Simulation summary

According to ωB97M-V//r2SCAN+rVV10, the ligand transfer F* + SiCl4 → Cl* + SiFCl3, which hands Cl to a top Al atom (originally bonded to 4 F and 2 O) on non-crystalline AlOF (A = 1.39 nm² per surface cell) (remark: not checked against measurements; one site of one small amorphous model; the starting site has a lower form) has a reactant adsorption energy before reaction (negative means binding) of -0.55 eV, a ΔE_rxn (separated reactants → separated products) of -0.24 eV, an energy of reaction from the isolated reactants to the adsorbed products, without desorption of -0.97 eV and a product desorption energy of 0.73 eV.
At the PBE0-D3(BJ)//ωB97X-D3(BJ) level, gaseous MoCl3Br2⁻ (triplet, anion of: dibromotrichloromolybdenum) (remark: the singlet is spin-contaminated, so the true gap is probably about twice this) shows an E(singlet) − E(triplet) of 0.47 eV.
According to ωB97M-V//ωB97X-D3(BJ), the gas-phase dissociation SiClBr⁺ → SiCl + Br⁺ (remark: not checked against measurements) has a dissociation energy at 0 K of 6.02 eV.
At the ωB97M-V//ωB97X-D3(BJ) level, gaseous ZnMe(CF3) (name: methyl(trifluoromethyl)zinc) shows a vertical ionization energy of 10.49 eV.
At the r2SCAN+rVV10 level, the band of the rock of CH3 bonded to N (mixed with the antisymmetric deformation of CH3 bonded to N; the highest in wavenumber of 3 such; 2 modes per cell) at the reacting site before the step O-H* + O-Hf(C5H5)(NMe2)2* → (O)2Hf(C5H5)(NMe2)* + HNMe2 (earlier: HfCp(NMe2)3 binds at O-H and loses NMe2 as HNMe2) on OH-terminated amorphous SiO2 (4.1 OH nm⁻²) (A_cell = 1.5 nm²) (remark: such values missed their lab check in r2SCAN+rVV10; one small patch, and a learned potential made the glass) shows a minimum harmonic wavenumber among the band's modes of 1255 1/cm and a harmonic wavenumber of the highest mode in the band of 1281 1/cm.
At the RPBE ΔSCF on r2SCAN+rVV10 geometries level, a Si atom (bonded to 3 H, and to 2 Ni of the surface; one of 2 alike) of intact adsorbed Si2H6 on bare NiAl(110) (coverage 1.08 per nm²) (remark: not checked against measurements; partly dissociated, with a bond stretched by over 18%) shows a Si 2p3/2 CLS (reference: Si bonded to 3 H and Si in Si2H6 gas, adsorbate-free surface WF added) of -2.06 eV.
At the r2SCAN+rVV10 level, an isolated Pd adatom on one pseudomorphic Pd layer grown on W(110) (remark: the added element's arrangement is assumed) shows a nearest-neighbor Pd distance at the lowest-energy site of 2.59 Å, a height h at the preferred adsorption site, above the top atom of the clean surface of 1.92 Å, an atoms-in-molecules (AIM) charge at the lowest-energy site of -0.16 e and an adatom local spin magnetic moment, magnitude, by Hirshfeld analysis at the energetically most favorable site of 0.00 μB.
At the harmonic transition-state theory on r2SCAN+rVV10//rev-vdW-DF2 level, the reaction CH3CH2CH2* → CH3CH2CH* + H* on Si/Ti-terminated C54-TiSi2(131) (axes a < b < c) (remark: the same calculation in rev-vdW-DF2 missed its lab check on barriers) shows a decadic logarithm of the forward rate coefficient in s⁻¹ at 200 °C of 5.7, a decadic logarithm of the forward rate coefficient in s⁻¹ at 300 °C of 7.0, a decadic logarithm of the forward rate coefficient in s⁻¹ at 400 °C of 7.9 and a common logarithm of the rate constant of the back reaction in s⁻¹ per site, at 300 °C and unit coverages of 5.2.